Calculated properties

Measurements on unstrained SiC (3C, F-43m) find a smallest direct gap of 6.0 eV (298 K). Calculations on 2H-SiC (-2% biaxial strain parallel to (11$\bar{2}$0)) with revPBE yield a calculated lowest direct band-gap energy E$_{dir}$ of 3.849 eV.
Calculations on Ba3CoVO7 (space group Aea2) with r²SCAN yield a total magnetic moment per atom of 0.00 μB/atom.
Calculations on I-AuBr (space group I4$_1$/amd) (sheared by +2.4% between the [001] and [100] axes) with r2SCAN+D3(BJ) yield a directional harmonic mean hole mass ⟨1/m$_h$*⟩⁻¹ of 0.473 m_0, a strain energy of 0.044 meV/atom and a shear stress of 0.020 GPa.
With rev-vdW-DF2, we obtain for wurtzite CdSe (space group P63mc) (-2% uniaxial strain along [0001]) a lowest zone-center optical phonon frequency (negative if imaginary) of 36.08 1/cm.
With SevenNet-0 (machine-learned potential), we obtain for BeZnS2 (space group I-42d) a volume per atom of 17.1 Å3/atom.
With r2SCAN+D3(BJ), we obtain for Ga6Se5S (space group Cm) a D$_{calc}$ of 4.875 g cm⁻³, a ⟨d$_{NN}$⟩ of 2.417 Å, an a-axis lattice constant of 19.27 Å, a unit-cell edge length b of 3.726 Å, a cell parameter along the c axis of 9.068 Å and a β (conventional cell) of 117.8 °.
With GGA-PBEsol, we obtain for ZrTaCN (space group R3m) a near-Fermi-level density of states (DOS, window half-width ≈ 0.2 eV) of 0.296 states/eV per atom, a Fermi velocity averaged over the Fermi surface of 7.675 10⁵ m/s, a Drude plasma energy ħω_p averaged over directions of 6.779 eV, a Drude ħω_p (ab-plane component) of 7.299 eV, an ω$_p$ ∥ c of 5.597 eV and a ρ$_{0λ}$ averaged over transport directions of 9.176 10⁻¹⁶ Ω m².
Calculations on Al$_2$GaAsSb$_2$ (space group P3m1) (-2% biaxial strain parallel to (11$\bar{2}$0)) with GGA-PBEsol (remark: doubtful: the gap is so narrow that the bands may be crossed or inverted) yield a calculated E$_{gap}$ of 0.09 eV.
Calculations on SnGeSi$_2$O$_8$ (space group Cmm2) (under biaxial strain of -3% in the (001) plane, other dimensions fixed) with rigid-ion Morse (force field) yield a strain energy of 35.40 meV/atom and an average of the two in-plane principal stresses (tension taken as positive) of -21.76 GPa.
Calculations on BiTh$_2$N$_2$ (space group I4/mmm) with optB86b-vdW yield a near-Fermi-level density of states (DOS, window half-width ≈ 0.2 eV) of 0.175 states/eV per atom.
Calculations on Co2NiCu2Al5 (space group P4mm) (-0.75% biaxial strain in the (001) plane) with SevenNet-l3i5 (machine-learned potential) yield a volume per atom of 12.6 Å3/atom.
Calculations on Ti$_3$VSi$_2$Ge$_2$ (space group Pmmm) with GGA-PBEsol yield a formation energy of -0.47 eV atom⁻¹.